DFT results

1. Al7 Cu2 Ni1 Pt2 in Cm, No. 8: DFT-PBEsol β of the conventional cell 99.89 °